{"compound": "TiMnCo2", "space_group": "P4/mmm", "method": "LDA (VWN)", "remark": "doubtful: it includes the strain energy of another functional's geometry", "ΔH_mix relative to TiCo (Pm-3m) and MnCo (Pm-3m) [meV/atom]": -56.81}